{"compound": "CaCd2P2", "space_group": "P-3m1", "method": "SevenNet-l3i5 (machine-learned potential)", "formation energy [eV/atom]": -0.6}
{"compound": "TiAl2", "space_group": "Cmmm", "method": "PBE", "formation energy [eV/atom]": -0.4}